Formula, Symmetry, Theory, Crystal density [g cm⁻³], ΔE vs. competing phases [meV/atom], Cohesive energy [eV per atom]
La₄Ti₃O₁₂, R3̄, DFT (r2SCAN), 6.32, 9, 7.01